Simulation summary

Within r²SCAN, monoclinic Cs₂AuO₂I (space group #11) is found to have a ρ of 4.96 g/cm^3, an energy relative to the most stable decomposition products of 19 meV atom⁻¹ and a crystal binding energy relative to isolated atoms of 3.13 eV/atom.
NaMn2CrO6 (space group P63/m) was studied in r2SCAN+rVV10, where its ρ equals 3.91 g/cm^3, its energy relative to the most stable decomposition products equals 7 meV atom⁻¹ and its crystal binding energy relative to isolated atoms equals 5.08 eV/atom.
CsMnO2 (space group P41212) was studied in a test of r2SCAN+U's magnetic order (no splitting calculated), where its mean AM spin splitting at the HSE06 level equals 0.000 eV.
tetragonal Cs₂CrBr₄ (space group #139) was studied in r2SCAN+U, where its volume per atom equals 44.0 Å3/atom.
monoclinic Cs₃HoTe₃ (space group #12) was studied in GGA-PBE, where its ρ equals 4.09 g/cm^3 and its energy relative to the most stable decomposition products equals 12 meV atom⁻¹.
Within r2SCAN+rVV10, tetragonal RbAgCl₂ (space group #129) is found to have a magnetization M of 0.00 μB per atom.
NbTe2Br6 (space group P-1) was studied in HSE, where its computed lowest direct bandgap equals 1.10 eV.
Ti₂InC MAX phase was studied in r²SCAN, where its shear modulus G equals 106 GPa and its tensile modulus equals 253 GPa.
Within r2SCAN+D4, orthorhombic PH₃ (space group #62) is found to have a volume per atom of 13.7 Å3/atom.
Within PBEsol+DMFT at 600 K, paramagnetic, Ba2NiTeO6 (space group R-3m) is found to have a largest single-axis instantaneous local moment from dynamical mean-field theory of 1.91 μB, a largest PM-state long-lived site magnetic moment along one axis calculated with DMFT of 1.9 μB and a paramagnetic bandgap Eg calculated with DMFT of 2.9 eV.
Within r²SCAN, orthorhombic TaMnB₃ (space group #63) is found to have a computed band-gap energy of 0.00 eV.
W4P (space group P-4m2) was studied in r²SCAN, where its magnetization M equals 0.00 μB per atom.
monoclinic Cs₂AgBSe₄ (space group #5) was studied in r2SCAN+rVV10, where its magnetization M equals 0.00 μB per atom.
Within r2SCAN+rVV10, CsAgI2 (space group I-42d) is found to have a magnetization M of 0.00 μB per atom.
Within r²SCAN, Ir5Si3 (space group Pbam) is found to have a ρ of 15.83 g/cm^3, an energy relative to the most stable decomposition products of 110 meV atom⁻¹, a crystal binding energy relative to isolated atoms of 6.73 eV/atom and a N(EF) of 0.31 per eV per atom.
alpha-MoO3 (space group Pnma) (compare: structure) was studied in LDA against the same structure, where its LDA energy above the lower-energy polymorph in the trial report equals 46 meV atom⁻¹.